Relaxed structures from a DFT study of Mo on Si's site at the 90° Shockley partial in Si (Fd-3m)

They can include metastable forms and reference structures, such as a clean host or a free molecule. Learned potentials proposed many of the starting structures, and made any amorphous part.

The defect in the dipole's cell (MoSi575), relaxed in r2SCAN:
576
Lattice="18.8433 -18.9121 -0.0004 21.0148 18.9121 -0.0003 0 0 15.3992" pbc="T T T"
Si 16.439 -13.005 0.033
Si 23.08 -12.988 0.042
Si 18.657 -12.211 0.031
Si 25.253 -12.153 0.038
Si 11.928 -9.86 0.023
Si 7.478 -6.653 0.047
Si 9.709 -5.787 0.043
Si 30.721 3.341 0.023
Si 30.714 5.77 0.023
Si 32.94 6.649 0.033
Si 26.255 9.066 0.004
Si 28.497 9.859 0.028
Si 15.187 12.148 0.039
Si 21.759 12.211 0.032
Si 17.349 13 0.032
Si 23.972 13.002 0.043
Si 21 -16.15 0.09
Si 16.521 -15.367 0.065
Si 9.697 -3.37 0.066
Si 31.789 -2.869 0.119
Si 5.067 -2.745 0.101
Si 37.853 -0.4 0.12
Si 35.539 0.361 0.121
Si 35.316 2.732 0.06
Si 8.643 2.902 0.128
Si 4.334 3.571 0.096
Si 17.239 15.353 0.077
Si 23.871 15.361 0.08
Si 19.412 16.165 0.076
Si 4.734 -0.389 0.25
Si 2.476 0.405 0.172
Si 31.26 -0.589 0.375
Si 9.086 0.623 0.531
Si 11.357 0.631 1.425
Si 29.073 -0.628 1.528
Si 15.746 -0.396 1.7
Si 26.433 -3.589 1.834
Si 13.152 -3.474 1.825
Si 19.908 -3.542 1.838
Si 28.643 -2.907 1.815
Si 15.454 -2.742 1.825
Si 22.144 -2.734 1.837
Si 22.392 -0.382 1.798
Si 18.01 0.391 1.77
Si 24.637 0.421 1.779
Si 18.286 2.74 1.824
Si 24.96 2.765 1.85
Si 11.772 2.913 1.786
Si 20.52 3.549 1.842
Si 13.987 3.597 1.806
Si 14.051 5.937 1.847
Si 15.294 -9.843 1.923
Si 21.945 -9.846 1.919
Si 28.522 -9.793 1.873
Si 17.527 -9.057 1.915
Si 24.141 -9.037 1.913
Si 30.744 -6.783 1.872
Si 17.564 -6.694 1.877
Si 24.167 -6.694 1.878
Si 13.089 -5.856 1.877
Si 19.799 -5.901 1.873
Si 26.371 -5.925 1.86
Si 27.254 3.513 1.873
Si 20.632 5.908 1.874
Si 27.331 5.885 1.901
Si 29.599 6.62 1.945
Si 16.262 6.693 1.868
Si 22.863 6.704 1.887
Si 9.684 6.803 1.864
Si 16.29 9.034 1.906
Si 29.613 9.028 1.95
Si 22.901 9.066 1.92
Si 11.906 9.813 1.871
Si 18.482 9.85 1.913
Si 25.131 9.853 1.934
Si 18.45 12.204 1.949
Si 17.674 -16.146 1.995
Si 19.875 -15.353 2.003
Si 13.085 -13.024 1.964
Si 19.777 -12.997 1.962
Si 15.312 -12.215 1.955
Si 21.976 -12.2 1.96
Si 10.817 -9.03 1.951
Si 10.831 -6.623 1.956
Si 32.924 -5.984 1.954
Si 6.322 -5.884 1.978
Si 32.868 -3.653 2.021
Si 6.245 -3.511 2.014
Si 34.992 -2.757 2.012
Si 8.466 -2.646 2.026
Si 38.972 0.403 2.037
Si 31.945 2.659 1.993
Si 5.432 2.772 2.032
Si 34.169 3.515 1.986
Si 7.562 3.665 2.04
Si 7.505 5.997 1.97
Si 25.109 12.224 1.964
Si 20.644 13.005 1.959
Si 20.534 15.362 1.995
Si 22.73 16.157 2.007
Si 1.38 -0.398 2.071
Si 34.59 -0.414 2.139
Si 5.799 0.425 2.201
Si 32.302 0.312 2.253
Si 8.081 -0.308 2.389
Si 12.372 -0.303 3.422
Si 28.07 0.311 3.521
Si 25.769 -0.39 3.648
Si 14.668 0.406 3.599
Si 12.027 -2.646 3.741
Si 19.084 -0.401 3.709
Si 21.336 0.411 3.73
Si 14.994 2.751 3.725
Si 10.769 3.762 3.737
Si 18.64 -9.841 3.846
Si 25.226 -9.822 3.843
Si 14.172 -9.05 3.845
Si 20.856 -9.047 3.84
Si 27.422 -9.045 3.801
Si 14.203 -6.668 3.807
Si 20.891 -6.688 3.804
Si 27.43 -6.725 3.788
Si 29.649 -6.049 3.788
Si 16.46 -5.903 3.799
Si 23.106 -5.882 3.799
Si 29.659 -3.747 3.755
Si 16.559 -3.54 3.756
Si 23.213 -3.526 3.766
Si 18.823 -2.752 3.762
Si 25.434 -2.732 3.751
Si 28.4 2.663 3.767
Si 21.606 2.762 3.767
Si 17.22 3.532 3.751
Si 23.864 3.556 3.78
Si 17.327 5.886 3.788
Si 23.97 5.918 3.81
Si 10.777 6.068 3.778
Si 12.996 6.744 3.777
Si 19.539 6.697 3.801
Si 26.223 6.688 3.83
Si 13.004 9.065 3.798
Si 19.576 9.055 3.834
Si 15.206 9.826 3.829
Si 21.788 9.854 3.847
Si 20.993 -16.151 3.938
Si 16.55 -15.348 3.92
Si 16.454 -12.989 3.886
Si 23.077 -12.991 3.892
Si 18.669 -12.201 3.883
Si 25.25 -12.156 3.888
Si 11.933 -9.851 3.875
Si 7.479 -6.657 3.897
Si 9.709 -5.788 3.893
Si 9.697 -3.37 3.915
Si 5.064 -2.743 3.949
Si 35.354 2.762 3.924
Si 30.731 3.386 3.896
Si 4.328 3.568 3.945
Si 30.719 5.798 3.884
Si 32.951 6.662 3.888
Si 26.256 9.066 3.857
Si 28.5 9.853 3.878
Si 15.182 12.158 3.866
Si 21.758 12.214 3.88
Si 17.352 12.997 3.877
Si 23.971 13.005 3.892
Si 17.259 15.348 3.918
Si 23.867 15.365 3.93
Si 19.429 16.163 3.927
Si 31.791 -2.891 3.954
Si 37.954 -0.391 3.989
Si 2.453 0.402 4.013
Si 35.709 0.409 4.016
Si 8.642 2.902 3.978
Si 4.719 -0.389 4.094
Si 31.339 -0.607 4.278
Si 9.084 0.623 4.381
Si 11.355 0.63 5.275
Si 29.125 -0.596 5.373
Si 15.744 -0.396 5.551
Si 22.442 -0.382 5.641
Si 18.007 0.392 5.623
Si 24.715 0.408 5.607
Si 11.771 2.913 5.636
Si 28.523 -9.79 5.723
Si 30.747 -6.777 5.722
Si 17.569 -6.69 5.73
Si 24.176 -6.684 5.728
Si 13.089 -5.856 5.728
Si 19.804 -5.898 5.727
Si 26.382 -5.908 5.709
Si 26.456 -3.568 5.681
Si 13.152 -3.474 5.675
Si 19.915 -3.539 5.692
Si 28.672 -2.877 5.656
Si 15.454 -2.742 5.674
Si 22.154 -2.73 5.69
Si 18.285 2.741 5.675
Si 24.98 2.756 5.692
Si 27.28 3.481 5.702
Si 13.986 3.6 5.658
Si 20.519 3.55 5.693
Si 14.05 5.94 5.699
Si 20.631 5.909 5.723
Si 27.342 5.863 5.744
Si 16.261 6.693 5.714
Si 22.862 6.705 5.737
Si 9.683 6.805 5.715
Si 16.29 9.034 5.746
Si 11.906 9.818 5.723
Si 13.095 -13.015 5.818
Si 19.783 -12.992 5.816
Si 15.321 -12.208 5.808
Si 21.981 -12.195 5.812
Si 15.299 -9.838 5.775
Si 21.951 -9.84 5.771
Si 17.531 -9.053 5.768
Si 10.818 -9.029 5.803
Si 24.147 -9.029 5.764
Si 10.831 -6.622 5.807
Si 32.935 -5.994 5.793
Si 6.32 -5.882 5.825
Si 35.011 -2.761 5.845
Si 31.968 2.665 5.844
Si 34.185 3.527 5.845
Si 7.504 5.998 5.82
Si 29.602 6.621 5.807
Si 29.614 9.029 5.806
Si 22.9 9.068 5.769
Si 18.483 9.85 5.762
Si 25.13 9.857 5.782
Si 18.452 12.203 5.796
Si 25.107 12.227 5.813
Si 20.646 13.005 5.809
Si 17.685 -16.141 5.857
Si 19.883 -15.348 5.859
Si 32.892 -3.668 5.851
Si 6.243 -3.509 5.863
Si 8.465 -2.645 5.875
Si 1.399 -0.396 5.943
Si 39.005 0.41 5.926
Si 5.429 2.773 5.881
Si 7.559 3.665 5.89
Si 20.536 15.361 5.851
Si 22.731 16.157 5.864
Si 34.682 -0.408 5.962
Si 5.789 0.424 6.048
Si 32.435 0.333 6.065
Si 8.074 -0.307 6.236
Si 12.371 -0.303 7.271
Si 28.127 0.313 7.415
Si 14.665 0.406 7.447
Si 25.807 -0.378 7.522
Si 27.442 -6.708 7.636
Si 29.657 -6.021 7.636
Si 16.458 -5.903 7.649
Si 29.698 -3.712 7.591
Si 16.559 -3.539 7.606
Si 23.229 -3.519 7.619
Si 18.822 -2.751 7.61
Si 25.454 -2.716 7.602
Si 12.026 -2.646 7.59
Si 19.096 -0.401 7.551
Si 21.356 0.409 7.566
Si 14.994 2.749 7.573
Si 28.409 2.666 7.624
Si 21.613 2.761 7.612
Si 17.218 3.536 7.601
Si 23.873 3.55 7.621
Si 10.768 3.764 7.587
Si 17.325 5.891 7.637
Si 10.777 6.07 7.628
Si 12.995 6.75 7.63
Si 16.453 -12.993 7.74
Si 23.082 -12.985 7.744
Si 18.669 -12.202 7.736
Si 25.255 -12.148 7.739
Si 11.932 -9.855 7.727
Si 18.643 -9.841 7.698
Si 25.233 -9.812 7.693
Si 14.171 -9.052 7.696
Si 20.86 -9.043 7.692
Si 27.429 -9.031 7.651
Si 7.476 -6.651 7.745
Si 14.202 -6.67 7.658
Si 20.901 -6.685 7.657
Si 23.118 -5.874 7.652
Si 9.708 -5.786 7.743
Si 30.726 5.776 7.739
Si 23.972 5.914 7.656
Si 19.539 6.698 7.651
Si 26.225 6.683 7.667
Si 32.95 6.655 7.741
Si 13.002 9.074 7.652
Si 19.575 9.056 7.684
Si 26.256 9.064 7.7
Si 15.211 9.815 7.674
Si 21.788 9.854 7.697
Si 28.496 9.863 7.725
Si 15.196 12.141 7.699
Si 21.757 12.214 7.731
Si 17.358 12.996 7.725
Si 23.971 13.005 7.744
Si 20.999 -16.147 7.793
Si 16.545 -15.353 7.778
Si 9.695 -3.369 7.765
Si 31.838 -2.878 7.772
Si 5.066 -2.743 7.802
Si 35.349 2.748 7.785
Si 8.641 2.904 7.828
Si 30.744 3.35 7.764
Si 4.334 3.573 7.798
Si 17.251 15.347 7.768
Si 23.869 15.364 7.784
Si 19.423 16.164 7.784
Si 37.937 -0.392 7.86
Si 2.468 0.406 7.88
Si 35.678 0.391 7.91
Si 31.48 -0.574 8.024
Si 4.728 -0.388 7.953
Si 9.081 0.624 8.229
Si 11.353 0.63 9.123
Si 29.318 -0.522 9.25
Si 15.746 -0.396 9.396
Si 13.151 -3.474 9.524
Si 19.912 -3.54 9.539
Si 26.488 -3.526 9.537
Si 28.72 -2.811 9.485
Si 15.453 -2.742 9.523
Si 22.15 -2.728 9.535
Si 22.435 -0.38 9.492
Si 18.01 0.393 9.464
Si 24.708 0.409 9.459
Si 18.286 2.742 9.522
Si 24.977 2.758 9.543
Si 11.771 2.912 9.485
Si 27.271 3.497 9.546
Si 13.986 3.596 9.506
Si 20.522 3.55 9.538
Si 14.052 5.935 9.545
Si 15.29 -9.852 9.625
Si 21.961 -9.831 9.622
Si 28.526 -9.782 9.572
Si 17.524 -9.061 9.617
Si 24.161 -9.012 9.614
Si 30.755 -6.755 9.568
Si 17.564 -6.695 9.578
Si 24.2 -6.663 9.581
Si 32.956 -6.028 9.63
Si 13.088 -5.855 9.577
Si 19.8 -5.9 9.574
Si 26.414 -5.873 9.56
Si 20.632 5.909 9.572
Si 27.335 5.875 9.587
Si 29.595 6.634 9.641
Si 16.261 6.696 9.567
Si 22.864 6.703 9.583
Si 9.686 6.811 9.566
Si 16.289 9.038 9.601
Si 29.61 9.037 9.648
Si 22.9 9.066 9.617
Si 11.905 9.831 9.581
Si 18.483 9.849 9.612
Si 25.131 9.852 9.63
Si 18.45 12.202 9.648
Si 17.685 -16.145 9.712
Si 19.884 -15.347 9.711
Si 13.075 -13.051 9.67
Si 19.786 -12.989 9.668
Si 15.303 -12.228 9.659
Si 21.986 -12.188 9.663
Si 10.816 -9.027 9.651
Si 10.83 -6.621 9.655
Si 6.32 -5.883 9.677
Si 32.892 -3.717 9.668
Si 6.244 -3.51 9.715
Si 35.005 -2.762 9.705
Si 8.466 -2.645 9.726
Si 31.939 2.553 9.724
Si 5.434 2.776 9.733
Si 34.149 3.476 9.702
Si 7.563 3.669 9.741
Si 7.508 6.003 9.67
Si 25.108 12.223 9.663
Si 20.644 13.004 9.661
Si 20.534 15.36 9.703
Si 22.729 16.157 9.716
Si 1.396 -0.396 9.8
Si 34.586 -0.424 9.844
Si 38.996 0.406 9.789
Si 5.798 0.427 9.903
Si 8.079 -0.307 10.089
Si 32.266 0.162 10.07
Si 12.373 -0.303 11.119
Si 14.668 0.405 11.295
Si 28.048 0.358 11.252
Si 12.027 -2.646 11.44
Si 19.084 -0.401 11.397
Si 25.773 -0.393 11.379
Si 21.337 0.411 11.409
Si 14.996 2.749 11.422
Si 17.22 3.535 11.449
Si 10.77 3.762 11.436
Si 18.637 -9.847 11.546
Si 25.255 -9.783 11.542
Si 14.167 -9.055 11.544
Si 20.855 -9.047 11.54
Si 27.462 -8.991 11.5
Si 14.2 -6.672 11.507
Si 20.894 -6.689 11.503
Si 27.493 -6.646 11.489
Si 16.455 -5.905 11.497
Si 23.111 -5.878 11.497
Si 29.737 -5.944 11.503
Si 29.703 -3.585 11.455
Si 16.556 -3.541 11.454
Si 23.216 -3.523 11.464
Si 18.819 -2.752 11.457
Si 25.441 -2.727 11.453
Mo 30.484 -1.027 11.543
Si 28.386 2.695 11.474
Si 21.607 2.762 11.461
Si 23.867 3.554 11.468
Si 17.326 5.891 11.487
Si 23.97 5.916 11.505
Si 10.779 6.068 11.476
Si 12.998 6.742 11.475
Si 19.54 6.698 11.5
Si 26.224 6.684 11.518
Si 13.007 9.063 11.495
Si 19.575 9.056 11.535
Si 15.209 9.822 11.532
Si 21.789 9.852 11.546
Si 21.005 -16.143 11.643
Si 16.531 -15.366 11.627
Si 16.443 -13.005 11.589
Si 23.092 -12.973 11.593
Si 18.66 -12.208 11.585
Si 25.268 -12.128 11.588
Si 11.929 -9.857 11.574
Si 7.477 -6.654 11.596
Si 9.708 -5.787 11.592
Si 9.697 -3.369 11.614
Si 35.335 2.72 11.634
Si 30.712 3.393 11.58
Si 4.34 3.581 11.647
Si 30.707 5.801 11.572
Si 32.939 6.654 11.584
Si 26.256 9.063 11.552
Si 28.497 9.858 11.576
Si 15.187 12.152 11.572
Si 21.757 12.212 11.582
Si 17.355 12.992 11.58
Si 23.971 13.002 11.593
Si 17.243 15.34 11.623
Si 23.869 15.362 11.633
Si 19.417 16.16 11.634
Si 32.022 -2.85 11.652
Si 5.066 -2.744 11.652
Si 37.913 -0.4 11.718
Si 2.47 0.408 11.73
Si 8.644 2.902 11.678
Si 4.73 -0.388 11.803
Si 35.634 0.359 11.763
Si 9.087 0.623 12.08
Si 11.358 0.63 12.974
Si 15.744 -0.396 13.247
Si 22.406 -0.382 13.332
Si 28.896 -0.44 13.297
Si 18.007 0.393 13.315
Si 24.661 0.418 13.295
Si 11.773 2.913 13.335
Si 28.526 -9.787 13.421
Si 30.758 -6.779 13.432
Si 17.559 -6.701 13.427
Si 24.188 -6.672 13.424
Si 13.088 -5.856 13.426
Si 19.794 -5.905 13.422
Si 26.402 -5.89 13.411
Si 13.151 -3.474 13.373
Si 19.905 -3.544 13.386
Si 26.471 -3.547 13.377
Si 28.695 -2.797 13.401
Si 15.453 -2.742 13.372
Si 22.142 -2.733 13.383
Si 18.285 2.741 13.372
Si 24.965 2.763 13.393
Si 27.261 3.503 13.404
Si 13.989 3.596 13.356
Si 20.52 3.55 13.388
Si 14.053 5.936 13.396
Si 20.632 5.909 13.422
Si 27.332 5.878 13.445
Si 16.262 6.696 13.417
Si 22.863 6.704 13.434
Si 9.686 6.807 13.411
Si 11.908 9.813 13.415
Si 13.054 -13.069 13.511
Si 19.783 -12.992 13.514
Si 15.288 -12.241 13.504
Si 21.983 -12.191 13.511
Si 15.282 -9.862 13.473
Si 21.956 -9.835 13.468
Si 17.517 -9.068 13.465
Si 10.815 -9.028 13.5
Si 24.155 -9.019 13.462
Si 10.829 -6.622 13.505
Si 32.945 -6.02 13.515
Si 6.321 -5.884 13.526
Si 31.892 0.079 13.463
Si 31.869 2.528 13.491
Si 34.105 3.45 13.529
Si 7.507 6.001 13.518
Si 29.595 6.627 13.497
Si 16.289 9.038 13.455
Si 29.61 9.033 13.502
Si 22.9 9.067 13.468
Si 18.483 9.849 13.465
Si 25.131 9.853 13.48
Si 18.448 12.203 13.503
Si 25.109 12.223 13.513
Si 20.643 13.002 13.512
Si 17.682 -16.148 13.555
Si 19.881 -15.349 13.558
Si 32.885 -3.703 13.613
Si 6.246 -3.511 13.563
Si 34.994 -2.756 13.55
Si 8.467 -2.646 13.575
Si 34.38 -0.455 13.613
Si 1.394 -0.398 13.646
Si 38.992 0.403 13.63
Si 5.435 2.775 13.582
Si 7.564 3.668 13.589
Si 20.531 15.357 13.551
Si 22.728 16.155 13.563
Si 5.801 0.426 13.75
Si 8.082 -0.308 13.937
Si 12.374 -0.303 14.971
Si 14.669 0.405 15.147
Si 19.081 -0.401 15.249
Si 25.662 -0.386 15.233
Si 27.905 0.382 15.224
Si 27.425 -9.043 15.349
Si 27.433 -6.723 15.338
Si 29.65 -6.045 15.337
Si 16.455 -5.905 15.346
Si 23.106 -5.885 15.346
Si 29.671 -3.74 15.317
Si 16.556 -3.541 15.304
Si 23.208 -3.531 15.31
Si 18.819 -2.753 15.308
Si 25.431 -2.737 15.302
Si 12.028 -2.646 15.29
Si 21.334 0.411 15.264
Si 14.996 2.749 15.273
Si 28.365 2.705 15.345
Si 21.605 2.762 15.312
Si 17.22 3.534 15.3
Si 23.864 3.556 15.322
Si 10.77 3.763 15.285
Si 17.327 5.889 15.338
Si 10.778 6.069 15.325
Si 12.997 6.744 15.324
Si 13.005 9.066 15.346
Si 18.635 -9.849 15.393
Si 25.229 -9.818 15.392
Si 14.166 -9.056 15.393
Si 20.852 -9.051 15.388
Si 14.2 -6.673 15.355
Si 20.889 -6.693 15.35
Si 23.969 5.918 15.357
Si 19.54 6.696 15.351
Si 26.221 6.688 15.373
Si 19.576 9.054 15.385
Si 15.208 9.819 15.387
Si 21.789 9.852 15.397
